Simulation summary

crystal  space group  case  theory  remark  Debye characteristic temperature from elastic data [K]
B5P3As2  C2  -  PET-MAD-S 1.6 (machine-learned potential)  -  844.0
LaAg6Si2  P4/mmm  -  GGA-PBEsol  doubtful  273.1
BaIn2O4  I4/mmm  -  r2SCAN+D3(BJ)  -  370.4
CoRh6Ni intermetallic  I4/mmm  -  PET-OMat-S (machine-learned potential)  -  451.8
In2BiSe  R-3m  on the lattice of In2BiTe  r²SCAN  -  133.4
Ga2In2As3Sb  Fmm2  -  SevenNet-0 (machine-learned potential)  -  205.2
Al6N5Sb  R3  -  vdW-DF2  -  631.9
Ca2ZnO3 (calcium zinc oxide)  Immm  -  HSE  -  468.1
YWN3  P21/m  -  GGA-PBEsol  -  330.8
Ti3In5 intermetallic  Cmmm  -  r²SCAN  -  320.4
KPH  P1  -  r²SCAN  -  205.2
MoRhCo intermetallic  P21/m  -  GGA-PBEsol  -  491.4